Calculated properties

## B11 ZrAg (P4/nmm, tetragonal), ε_biax = -1.5% in the (100) plane
r²SCAN results
lattice constant c: 6.503 Å
density: 8.366 g/cm³
mean distance to the nearest neighbour: 2.900 Å
shortest distance from Zr to its first shell of neighbours: 2.926 Å
longest distance from Zr to its first shell of neighbours: 3.544 Å
strain normal to the (100) plane: 1.819 %
observed: unstrained ZrAg (B11, P4/nmm): a = 3.471, c = 6.603 Å